Relaxed structures from a DFT study of Hf on Al's site next to interstitial H in Al2O3 (R-3c)

They can include metastable forms and reference structures, such as a clean host or a free molecule. Learned potentials proposed many of the starting structures, and made any amorphous part.

A periodic cell (Al75HHfO114, charge +2), relaxed in HSE06:
191
Lattice="4.7596 10.9917 -4.3321 7.1393 -9.6178 -4.3321 -11.8989 -1.374 -4.3321" pbc="T T T"
Al -0.015 0.031 -11.051
Al -2.384 1.38 -10.589
Al 2.375 1.378 -10.58
Al -0.03 -2.691 -10.537
O -3.087 -5.385 -9.751
O -0.891 -4.122 -9.77
O -3.096 -2.861 -9.752
O 4.014 -1.29 -9.771
O 1.626 -2.862 -9.719
O -0.748 -1.236 -9.729
O -3.308 0.011 -9.737
O 1.449 0.004 -9.744
O 6.21 -0.014 -9.747
O 4.025 1.247 -9.743
O -0.733 1.275 -9.741
O -3.107 2.874 -9.735
O 1.66 2.862 -9.745
O -0.911 4.128 -9.739
O -3.078 5.404 -9.689
Al -4.742 5.476 -8.992
Al -4.726 -5.52 -8.913
Al -0.014 -5.508 -8.894
Al -2.391 -1.368 -8.898
Al 2.375 -1.357 -8.896
Al 7.151 -1.376 -8.9
Al -4.751 2.663 -8.903
Al 0.024 2.744 -8.905
Al 4.736 2.737 -8.91
Al -2.295 6.895 -8.889
Al -4.769 -8.242 -8.418
Al -2.377 -4.117 -8.422
Al -4.754 -0.015 -8.423
Al -0.01 0.01 -8.41
Al 4.768 -0.002 -8.416
Al 9.499 0.016 -8.421
Al -2.303 4.12 -8.412
Al 2.387 4.132 -8.423
Al -4.812 8.313 -8.359
Al 2.379 -4.125 -8.31
O -4.056 4.149 -7.673
O -6.276 5.538 -7.675
O -3.94 6.777 -7.66
O -3.842 -9.608 -7.57
O -1.65 -8.361 -7.582
O -6.42 -8.347 -7.571
O -4.017 -6.764 -7.585
O 0.722 -6.761 -7.589
O -6.191 -5.517 -7.581
O -1.456 -5.497 -7.594
O 3.308 -5.511 -7.585
O -4.025 -4.237 -7.588
O 0.722 -4.234 -7.569
O 5.497 -4.239 -7.598
O -6.41 -2.639 -7.582
O -1.655 -2.628 -7.6
O 3.108 -2.627 -7.58
O 7.881 -2.638 -7.579
O -3.84 -1.373 -7.579
O 0.921 -1.365 -7.588
O 5.687 -1.383 -7.589
O 10.461 -1.385 -7.572
O -6.39 -0.107 -7.577
O -1.663 -0.1 -7.577
O 3.109 -0.112 -7.589
O 7.87 -0.118 -7.577
O -4.031 1.516 -7.578
O 0.73 1.488 -7.575
O 5.488 1.489 -7.586
O 10.244 1.489 -7.575
O -6.2 2.74 -7.572
O 8.056 2.726 -7.585
O -1.453 2.751 -7.573
O 3.305 2.755 -7.586
O 0.733 4.01 -7.583
O 5.501 4.025 -7.58
O -1.643 5.62 -7.551
O 3.113 5.619 -7.586
O 0.917 6.867 -7.582
O -1.664 8.111 -7.568
O -4.036 9.733 -7.562
O -6.441 8.126 -7.53
Al 2.37 -6.874 -6.76
Al 4.763 -2.762 -6.759
Al -0.012 -2.731 -6.757
Al 4.803 5.578 -6.792
H 7.27 5.605 -6.837
Al -7.115 -6.853 -6.716
Al -2.371 -6.873 -6.742
Al -4.752 -2.755 -6.743
Al 9.52 -2.757 -6.732
Al -7.152 1.365 -6.738
Al -2.376 1.379 -6.732
Al 2.388 1.377 -6.749
Al 7.135 1.363 -6.74
Al 0.026 5.491 -6.728
Al -2.382 9.617 -6.727
Al -4.767 5.494 -6.509
Al 2.372 -9.631 -6.258
Al -4.737 -5.5 -6.272
Al -0.005 -5.494 -6.251
Al 4.764 -5.513 -6.26
Al -2.394 -1.366 -6.262
Al 2.386 -1.369 -6.265
Al 7.152 -1.381 -6.264
Al -7.094 -1.348 -6.25
Al -9.516 2.742 -6.261
Al 0.004 2.752 -6.258
Al 4.757 2.766 -6.273
Al 2.386 6.869 -6.268
Al -4.793 2.706 -6.224
Al -2.325 6.861 -6.218
O -0.769 -4.002 -5.459
O 4.04 -4.044 -5.461
O 4.019 -9.732 -5.41
O 1.628 -8.154 -5.43
O 6.395 -8.113 -5.405
O -0.922 -6.87 -5.419
O 3.828 -6.891 -5.424
O -3.106 -5.613 -5.42
O 1.656 -5.626 -5.432
O 6.418 -5.612 -5.421
O -5.463 -4.013 -5.419
O 6.245 -2.767 -5.428
O -8.025 -2.737 -5.359
O -3.307 -2.743 -5.419
O 1.454 -2.725 -5.427
O -10.3 -1.472 -5.36
O -5.48 -1.493 -5.403
O -0.752 -1.478 -5.439
O 4.054 -1.476 -5.44
O -7.877 0.104 -5.417
O -3.12 0.126 -5.418
O 1.647 0.107 -5.398
O 6.423 0.104 -5.419
O -10.444 1.376 -5.42
O -5.695 1.354 -5.407
O -0.937 1.389 -5.416
O 3.839 1.384 -5.432
O -7.864 2.629 -5.423
O 1.652 2.639 -5.419
O 6.404 2.618 -5.419
O -3.125 2.665 -5.441
O -5.48 4.214 -5.388
O -0.721 4.236 -5.418
O 4.044 4.245 -5.416
O -3.296 5.513 -5.389
O 1.469 5.497 -5.419
O 6.281 5.467 -5.413
O -0.703 6.756 -5.403
O 4.053 6.759 -5.414
O 1.663 8.354 -5.407
O 3.823 9.635 -5.409
O 6.364 8.336 -5.28
Al 4.753 -8.245 -4.566
Al -2.401 -4.129 -4.583
Al 2.354 -4.129 -4.553
Al -9.53 0.024 -4.567
Al -4.76 -0.006 -4.562
Al -0.041 0.012 -4.593
Al 4.777 0.012 -4.601
Al -2.363 4.12 -4.565
Al 2.377 4.125 -4.584
Al 4.67 8.267 -4.55
Al 2.353 -6.966 -4.166
Al -0.074 -2.787 -4.156
Al 4.854 -2.779 -4.165
Al -4.74 -2.743 -4.087
Al -7.143 1.364 -4.086
Al -2.399 1.382 -4.087
Al 2.369 1.407 -4.117
Al 4.719 5.432 -4.107
Al 0.011 5.496 -4.086
O 0.882 -4.093 -3.361
O 3.268 -2.995 -3.407
O 3.11 -5.517 -3.268
O -1.682 -2.859 -3.257
O 0.574 -1.265 -3.282
O 3.345 0.066 -3.276
O -4.046 1.262 -3.257
O -1.653 2.86 -3.255
O 3.111 2.869 -3.259
O 0.93 4.122 -3.254
O -4.039 -1.263 -3.243
O -6.224 -0.013 -3.248
O -1.493 0.025 -3.241
O 0.725 1.253 -3.243
O 3.113 5.386 -3.249
Hf 2.386 -1.557 -2.527
Al -2.391 -1.372 -2.409
Al 0.003 2.758 -2.409
Al -0.052 0.045 -1.912

A periodic cell (Al75HHfO114, charge +1, net moment 1 μB), relaxed in HSE06:
191
Lattice="4.7596 10.9917 -4.3321 7.1393 -9.6178 -4.3321 -11.8989 -1.374 -4.3321" pbc="T T T"
Al -0.011 0.025 -11.054
Al -2.383 1.381 -10.594
Al 2.373 1.374 -10.584
Al -0.021 -2.696 -10.548
O -3.088 -5.385 -9.751
O -0.894 -4.12 -9.767
O -3.099 -2.861 -9.753
O 4.013 -1.291 -9.766
O 1.629 -2.864 -9.711
O -0.745 -1.24 -9.73
O -3.304 0.01 -9.74
O 1.449 0.005 -9.737
O 6.208 -0.014 -9.745
O 4.023 1.247 -9.745
O -0.733 1.274 -9.742
O -3.104 2.873 -9.736
O 1.659 2.862 -9.746
O -0.909 4.127 -9.74
O -3.075 5.401 -9.683
Al -4.748 5.493 -9.002
Al -4.728 -5.522 -8.912
Al -0.014 -5.506 -8.892
Al -2.386 -1.37 -8.899
Al 2.375 -1.358 -8.884
Al 7.147 -1.377 -8.899
Al -4.749 2.669 -8.902
Al 0.023 2.743 -8.905
Al 4.733 2.736 -8.912
Al -2.296 6.904 -8.888
Al -4.765 -8.247 -8.423
Al -2.377 -4.116 -8.421
Al -4.744 -0.011 -8.425
Al -0.006 0.009 -8.41
Al 4.766 -0.003 -8.417
Al 9.497 0.017 -8.424
Al -2.305 4.123 -8.414
Al 2.385 4.133 -8.425
Al -4.809 8.305 -8.402
Al 2.378 -4.123 -8.309
O -4.057 4.146 -7.67
O -3.936 6.771 -7.652
O -3.844 -9.606 -7.565
O -1.651 -8.36 -7.58
O -6.419 -8.348 -7.575
O -4.014 -6.766 -7.587
O 0.718 -6.761 -7.588
O -6.18 -5.522 -7.584
O -1.457 -5.496 -7.593
O 3.306 -5.513 -7.59
O -4.023 -4.236 -7.586
O 0.72 -4.234 -7.567
O 5.499 -4.239 -7.603
O -6.399 -2.64 -7.585
O -1.654 -2.629 -7.604
O 3.107 -2.627 -7.575
O 7.879 -2.638 -7.578
O -3.833 -1.373 -7.583
O 0.921 -1.364 -7.584
O 5.687 -1.384 -7.588
O 10.455 -1.384 -7.572
O -6.354 -0.087 -7.575
O -1.661 -0.097 -7.583
O 3.112 -0.112 -7.587
O 7.868 -0.12 -7.576
O -4.023 1.522 -7.582
O 0.731 1.492 -7.578
O 5.492 1.49 -7.593
O 10.243 1.489 -7.575
O -6.199 2.741 -7.572
O 8.058 2.72 -7.589
O -1.452 2.753 -7.575
O 3.304 2.758 -7.593
O 0.733 4.011 -7.584
O 5.5 4.023 -7.581
O -6.29 5.53 -7.645
O 3.107 5.615 -7.585
O 0.913 6.864 -7.582
O -1.652 8.108 -7.551
O -4.044 9.731 -7.557
O -1.641 5.618 -7.55
O -6.439 8.129 -7.524
Al 2.368 -6.874 -6.763
Al 4.761 -2.765 -6.754
Al 4.798 5.578 -6.79
H 7.267 5.601 -6.843
Al -2.37 -6.874 -6.743
Al -7.117 -6.849 -6.719
Al 9.519 -2.755 -6.731
Al -4.756 -2.749 -6.741
Al -0.013 -2.728 -6.744
Al -7.148 1.359 -6.741
Al -2.372 1.38 -6.732
Al 2.392 1.378 -6.744
Al 7.134 1.363 -6.74
Al 0.024 5.49 -6.728
Al -2.389 9.613 -6.732
Al -4.768 5.494 -6.51
Al 2.368 -9.633 -6.263
Al -4.735 -5.499 -6.273
Al 4.766 -5.517 -6.265
Al -7.123 -1.36 -6.26
Al -2.396 -1.365 -6.265
Al 7.147 -1.38 -6.261
Al -9.514 2.742 -6.263
Al 0.008 2.748 -6.256
Al 4.761 2.771 -6.277
Al 2.38 6.87 -6.268
Al -0.005 -5.489 -6.248
Al 2.386 -1.365 -6.235
Al -4.792 2.709 -6.228
Al -2.329 6.861 -6.22
O 4.044 -4.051 -5.481
O -0.77 -4 -5.456
O -0.761 -1.478 -5.453
O 3.849 1.398 -5.453
O 4.009 -9.732 -5.408
O 1.625 -8.156 -5.433
O 6.402 -8.124 -5.411
O -0.922 -6.868 -5.42
O 3.83 -6.897 -5.428
O -3.105 -5.613 -5.421
O 1.659 -5.63 -5.435
O 6.419 -5.616 -5.422
O -5.46 -4.016 -5.416
O 6.246 -2.77 -5.428
O -3.307 -2.743 -5.42
O 1.448 -2.73 -5.427
O -10.294 -1.467 -5.36
O -5.479 -1.49 -5.409
O 4.061 -1.474 -5.436
O -7.87 0.118 -5.411
O -3.125 0.129 -5.426
O 1.648 0.124 -5.413
O 6.423 0.108 -5.421
O -10.441 1.377 -5.419
O -5.691 1.362 -5.404
O -0.936 1.387 -5.418
O -7.863 2.636 -5.423
O 1.655 2.644 -5.421
O 6.412 2.625 -5.427
O -3.123 2.667 -5.443
O -5.478 4.214 -5.383
O -0.721 4.233 -5.42
O 4.047 4.248 -5.417
O -3.295 5.511 -5.388
O 1.466 5.496 -5.417
O 6.278 5.47 -5.406
O -0.706 6.753 -5.4
O 4.041 6.754 -5.411
O 1.654 8.352 -5.407
O 3.806 9.637 -5.404
O -7.985 -2.711 -5.308
O 6.324 8.322 -5.251
Al 4.76 -8.25 -4.575
Al -2.396 -4.125 -4.582
Al 2.354 -4.129 -4.551
Al -9.528 0.015 -4.572
Al -4.765 -0.007 -4.57
Al -0.034 0.001 -4.584
Al 4.771 0.03 -4.587
Al -2.363 4.121 -4.566
Al 2.379 4.122 -4.583
Al 4.661 8.27 -4.556
Al 2.353 -6.973 -4.168
Al 4.85 -2.776 -4.16
Al -0.065 -2.765 -4.128
Al -4.741 -2.741 -4.089
Al -7.146 1.364 -4.09
Al -2.402 1.383 -4.09
Al 2.375 1.396 -4.107
Al 4.719 5.437 -4.102
Al 0.012 5.495 -4.086
O 0.87 -4.112 -3.37
O 3.289 -3.065 -3.413
O 3.11 -5.543 -3.266
O -1.694 -2.864 -3.255
O 0.509 -1.241 -3.293
O 3.404 0.15 -3.285
O -4.054 1.264 -3.261
O -1.654 2.863 -3.258
O 3.114 2.883 -3.262
O 0.928 4.123 -3.251
O -4.041 -1.262 -3.244
O -6.227 -0.015 -3.248
O -1.521 0.041 -3.239
O 0.724 1.265 -3.25
O 3.11 5.391 -3.249
Hf 2.435 -1.578 -2.542
Al -2.389 -1.365 -2.412
Al 0.004 2.748 -2.41
Al -0.027 0.016 -1.934

A periodic cell (Al75HHfO114, charge +2), relaxed in HSE06:
191
Lattice="4.7596 10.9917 -4.3321 7.1393 -9.6178 -4.3321 -11.8989 -1.374 -4.3321" pbc="T T T"
Al -0.002 0.008 -11.071
Al 0.009 -2.729 -10.576
Al -2.371 1.373 -10.599
Al 2.375 1.363 -10.573
O -0.918 -4.124 -9.756
O -3.102 -2.86 -9.752
O -3.298 -0.002 -9.751
O 6.222 -0.012 -9.753
O 4.036 1.25 -9.758
O -0.73 1.258 -9.751
O -3.125 -5.36 -9.734
O 1.658 -2.862 -9.736
O -0.726 -1.261 -9.748
O 4.034 -1.271 -9.744
O 1.455 -0.004 -9.742
O -3.108 2.853 -9.748
O 1.654 2.855 -9.741
O -0.924 4.114 -9.742
O -3.112 5.37 -9.737
Al 4.762 2.74 -8.965
Al -4.774 -5.494 -8.887
Al -0.002 -5.472 -8.875
Al -2.362 -1.39 -8.906
Al 2.38 -1.375 -8.903
Al 7.15 -1.374 -8.912
Al 0.001 2.739 -8.91
Al -4.741 2.774 -8.941
Al -2.372 6.844 -8.887
Al -4.697 -0.034 -8.472
Al -4.767 -8.241 -8.413
Al -2.384 -4.122 -8.412
Al 2.389 -4.119 -8.407
Al -0.001 -0.007 -8.427
Al 4.762 -0.031 -8.439
Al 9.521 0.001 -8.431
Al -2.367 4.116 -8.421
Al 2.378 4.11 -8.422
Al -4.751 8.236 -8.412
O -6.258 2.871 -7.714
O -3.838 -9.615 -7.578
O -6.415 -8.361 -7.579
O -1.656 -8.364 -7.563
O -4.029 -6.76 -7.575
O 0.732 -6.753 -7.564
O -6.217 -5.509 -7.573
O -1.457 -5.489 -7.568
O 3.303 -5.502 -7.581
O -4.029 -4.243 -7.573
O 0.733 -4.238 -7.58
O 5.48 -4.235 -7.575
O -6.412 -2.686 -7.571
O -1.643 -2.643 -7.584
O 3.112 -2.639 -7.576
O 7.876 -2.638 -7.582
O -3.822 -1.392 -7.59
O 0.923 -1.377 -7.582
O 5.688 -1.387 -7.584
O 10.455 -1.374 -7.591
O -6.324 -0.254 -7.625
O -1.657 -0.119 -7.589
O 3.113 -0.118 -7.582
O 7.881 -0.126 -7.593
O -4.079 1.498 -7.571
O 0.718 1.477 -7.589
O 5.515 1.454 -7.617
O 10.247 1.483 -7.583
O -1.467 2.736 -7.58
O 3.31 2.716 -7.597
O 8.059 2.741 -7.579
O -4.031 4.011 -7.574
O 0.729 3.999 -7.579
O 5.483 3.99 -7.584
O -1.648 5.597 -7.573
O -6.377 5.682 -7.56
O -3.827 6.867 -7.571
O 0.937 6.853 -7.578
O -1.645 8.122 -7.579
O -6.409 8.154 -7.584
O -4.037 9.718 -7.568
O 3.133 5.571 -7.542
Hf -7.133 1.33 -6.776
Al 7.168 1.345 -6.767
Al 2.357 1.356 -6.764
Al 4.813 5.524 -6.8
Al -7.139 -6.876 -6.738
Al -2.387 -6.866 -6.73
Al 2.395 -6.874 -6.732
Al -4.744 -2.765 -6.738
Al 4.759 -2.752 -6.734
Al 0.003 -2.75 -6.743
Al 9.52 -2.726 -6.733
Al -2.373 1.353 -6.74
Al -4.736 5.519 -6.715
Al 0.003 5.484 -6.74
Al -2.378 9.601 -6.739
Al 4.781 2.622 -6.396
Al -2.379 -1.385 -6.261
Al 2.378 -1.39 -6.266
Al 7.143 -1.394 -6.266
Al -0.02 2.738 -6.268
Al 2.379 6.867 -6.262
Al 7.155 6.885 -6.266
Al 2.392 -9.629 -6.246
Al -4.759 -5.504 -6.244
Al 0.002 -5.492 -6.243
Al 4.762 -5.5 -6.244
Al -7.13 -1.503 -6.232
Al -9.6 2.792 -6.208
Al -4.652 2.799 -6.214
Al -2.37 6.866 -6.249
O 4.035 -9.737 -5.413
O 1.657 -8.137 -5.423
O 6.414 -8.134 -5.415
O -0.922 -6.873 -5.417
O 3.839 -6.875 -5.409
O -3.103 -5.615 -5.401
O 1.652 -5.615 -5.407
O 6.414 -5.612 -5.405
O -5.485 -4.019 -5.404
O -0.728 -4.017 -5.407
O 4.03 -4.019 -5.409
O -8.072 -2.791 -5.4
O -3.3 -2.755 -5.414
O 1.455 -2.753 -5.422
O 6.214 -2.755 -5.412
O -10.245 -1.491 -5.42
O -5.483 -1.493 -5.413
O -0.733 -1.495 -5.42
O 4.026 -1.504 -5.416
O -3.11 0.11 -5.424
O 1.644 0.098 -5.422
O 6.425 0.099 -5.445
O -10.437 1.367 -5.411
O -5.621 1.424 -5.356
O -0.925 1.361 -5.419
O 3.851 1.355 -5.412
O -3.066 2.638 -5.402
O 1.631 2.619 -5.434
O 6.376 2.639 -5.411
O -7.929 2.655 -5.352
O 4.003 4.1 -5.4
O -5.497 4.224 -5.428
O -0.721 4.232 -5.408
O -3.299 5.487 -5.407
O 1.463 5.49 -5.413
O 6.184 5.51 -5.441
O -0.721 6.753 -5.413
O 4.038 6.755 -5.408
O 1.661 8.349 -5.42
O 6.405 8.356 -5.417
O 3.835 9.629 -5.426
O -7.857 0.026 -5.347
H 4.619 3.811 -4.695
Al 4.764 -8.25 -4.576
Al -2.377 -4.125 -4.575
Al 2.38 -4.124 -4.581
Al 4.776 -0.055 -4.599
Al -0.022 -0.015 -4.58
Al -2.361 4.127 -4.552
Al 4.766 8.315 -4.579
Al -9.545 -0.023 -4.541
Al -4.73 -0.021 -4.545
Al 2.248 4.107 -4.545
Al 2.389 -6.875 -4.093
Al -4.754 -2.766 -4.087
Al 4.755 -2.779 -4.088
Al -0.001 -2.743 -4.104
Al 2.33 1.312 -4.137
Al -2.369 1.371 -4.082
Al -0.03 5.521 -4.086
Al 4.752 5.714 -4.056
Al -7.14 1.373 -3.974
O 0.933 -4.106 -3.266
O 0.728 -1.262 -3.257
O -1.46 -0.01 -3.254
O 0.714 1.255 -3.256
O 2.971 2.853 -3.295
O 3.114 5.375 -3.256
O 3.103 -5.388 -3.241
O -1.643 -2.877 -3.246
O 3.106 -2.861 -3.247
O -4.026 -1.274 -3.25
O -6.205 -0.008 -3.239
O 3.319 0.005 -3.239
O -4.017 1.252 -3.239
O -1.65 2.858 -3.24
O 0.886 4.147 -3.227
Al -2.376 -1.383 -2.412
Al 2.364 -1.379 -2.407
Al -0.016 2.735 -2.396
Al 0 0.004 -1.934

A periodic cell (Al75HHfO114, charge +1, net moment 1 μB), relaxed in HSE06:
191
Lattice="4.7596 10.9917 -4.3321 7.1393 -9.6178 -4.3321 -11.8989 -1.374 -4.3321" pbc="T T T"
Al -0.006 0.005 -11.067
Al -0.004 -2.752 -10.578
Al -2.38 1.37 -10.583
Al 2.379 1.38 -10.578
O -3.101 -5.386 -9.752
O -3.107 -2.863 -9.751
O -0.923 -4.123 -9.745
O 1.652 -2.862 -9.75
O -0.727 -1.263 -9.745
O 4.033 -1.261 -9.75
O -3.298 -0.003 -9.744
O 1.456 0 -9.75
O 6.216 0 -9.744
O -0.729 1.261 -9.744
O 4.03 1.261 -9.745
O -3.106 2.855 -9.74
O 1.651 2.861 -9.745
O -0.92 4.118 -9.749
O -3.101 5.375 -9.738
Al -4.736 -5.513 -8.909
Al -0.001 -5.496 -8.908
Al -2.377 -1.38 -8.909
Al 2.38 -1.374 -8.934
Al 7.14 -1.375 -8.908
Al -4.755 2.732 -8.893
Al 0.001 2.748 -8.908
Al 4.753 2.748 -8.909
Al -2.357 6.859 -8.881
Al -4.764 -8.242 -8.418
Al -2.378 -4.125 -8.428
Al 2.38 -4.128 -8.425
Al -4.732 0.006 -8.423
Al -0.005 0.003 -8.425
Al 4.765 0.003 -8.425
Al 9.512 0.003 -8.419
Al -2.378 4.114 -8.419
Al 2.377 4.122 -8.428
Al -4.759 8.244 -8.343
O -3.84 -9.607 -7.569
O -6.411 -8.361 -7.577
O -1.648 -8.354 -7.579
O -4.022 -6.763 -7.586
O 0.728 -6.755 -7.581
O -6.195 -5.515 -7.588
O -1.457 -5.496 -7.583
O 3.304 -5.497 -7.581
O -4.03 -4.238 -7.587
O 0.729 -4.232 -7.581
O 5.494 -4.236 -7.591
O -6.427 -2.63 -7.576
O -1.656 -2.64 -7.591
O 3.111 -2.634 -7.59
O 7.868 -2.636 -7.583
O -3.835 -1.381 -7.583
O 0.923 -1.378 -7.59
O 5.68 -1.375 -7.581
O 10.439 -1.373 -7.579
O -6.363 -0.09 -7.571
O -1.652 -0.113 -7.581
O 3.105 -0.111 -7.59
O 7.866 -0.115 -7.581
O -4.021 1.491 -7.579
O 0.731 1.484 -7.581
O 5.488 1.487 -7.581
O 10.248 1.485 -7.579
O -6.212 2.749 -7.577
O -1.454 2.747 -7.581
O 8.062 2.737 -7.579
O 3.302 2.753 -7.591
O -4.03 4.01 -7.579
O 0.729 4.009 -7.583
O 5.481 4.012 -7.583
O -6.418 5.6 -7.569
O -1.651 5.604 -7.579
O 3.105 5.609 -7.587
O -3.83 6.868 -7.569
O 0.914 6.864 -7.586
O -6.416 8.127 -7.569
O -1.64 8.129 -7.569
O -4.033 9.736 -7.569
Al 4.767 -2.76 -6.763
Al -0.013 -2.748 -6.763
Al 2.387 1.385 -6.763
Al -7.127 -6.884 -6.738
Al -2.378 -6.87 -6.74
Al 2.378 -6.868 -6.739
Al -4.751 -2.76 -6.74
Al 9.518 -2.746 -6.74
Al -7.133 1.391 -6.738
Al -2.376 1.375 -6.739
Al 7.139 1.371 -6.739
Al -4.761 5.488 -6.735
Al -0.001 5.494 -6.74
Al 4.746 5.494 -6.74
Al -2.372 9.62 -6.735
Al 2.377 -9.616 -6.251
Al -4.759 -5.503 -6.261
Al -0.005 -5.503 -6.266
Al 4.765 -5.508 -6.266
Al -2.392 -1.373 -6.266
Al 2.38 -1.374 -6.329
Al 7.148 -1.375 -6.266
Al -4.756 2.749 -6.251
Al -9.514 2.752 -6.261
Al -0.003 2.755 -6.266
Al 4.767 2.758 -6.266
Al 2.374 6.872 -6.261
Al -7.058 -1.315 -6.231
Al 7.15 6.769 -6.231
Al -2.374 6.868 -6.246
O 4.026 -9.729 -5.408
O 1.647 -8.134 -5.412
O 6.39 -8.109 -5.405
O -0.925 -6.87 -5.419
O 3.832 -6.871 -5.416
O -3.113 -5.613 -5.42
O 1.645 -5.618 -5.418
O 6.416 -5.607 -5.42
O -5.488 -4.011 -5.421
O -0.741 -4.018 -5.42
O 4.044 -4.017 -5.438
O -3.304 -2.753 -5.42
O 1.462 -2.765 -5.417
O 6.23 -2.755 -5.42
O -8.005 -2.704 -5.358
O -10.314 -1.459 -5.358
O -5.457 -1.479 -5.405
O -0.741 -1.494 -5.438
O 4.043 -1.474 -5.417
O -7.864 0.122 -5.406
O -3.107 0.117 -5.416
O 1.634 0.116 -5.417
O 6.423 0.111 -5.418
O -10.441 1.374 -5.421
O -5.679 1.378 -5.408
O -0.928 1.385 -5.418
O 3.837 1.388 -5.438
O -7.866 2.639 -5.417
O -3.108 2.641 -5.412
O 6.415 2.632 -5.416
O 1.651 2.65 -5.42
O -5.487 4.234 -5.411
O -0.727 4.236 -5.419
O 4.028 4.238 -5.42
O -3.302 5.497 -5.413
O 1.456 5.503 -5.42
O 6.208 5.466 -5.405
O -0.727 6.757 -5.413
O 4.031 6.758 -5.421
O 6.421 8.285 -5.358
O 1.648 8.355 -5.417
O 3.827 9.616 -5.406
Al 4.744 -8.24 -4.561
Al 2.397 -4.171 -4.59
Al -2.405 -4.134 -4.577
Al -4.748 0.011 -4.561
Al -0.051 0.009 -4.59
Al 4.794 0.039 -4.59
Al -2.376 4.127 -4.577
Al 2.383 4.15 -4.577
Al -9.521 0.024 -4.549
Al 4.74 8.229 -4.549
H 2.381 -1.375 -4.414
Al 2.372 -6.897 -4.091
Al -0.063 -2.796 -4.131
Al 4.833 -2.779 -4.131
Al -4.755 -2.745 -4.086
Al -7.133 1.378 -4.087
Al -2.399 1.395 -4.091
Al 2.37 1.452 -4.131
Al 0.002 5.498 -4.096
Al 4.761 5.49 -4.086
O 3.215 -3.022 -3.258
O -1.678 -2.869 -3.256
O 0.535 -1.273 -3.259
O 3.39 0.173 -3.258
O -1.646 2.865 -3.251
O 3.115 2.888 -3.256
O 0.926 4.124 -3.255
O 3.108 5.394 -3.254
O 3.104 -5.437 -3.239
O 0.936 -4.111 -3.244
O -4.035 -1.259 -3.245
O -6.217 0 -3.247
O -1.5 0.03 -3.239
O 0.732 1.245 -3.244
O -4.04 1.267 -3.247
Hf 2.38 -1.374 -2.496
Al -2.397 -1.378 -2.406
Al 0.006 2.761 -2.408
Al -0.092 0.04 -1.899
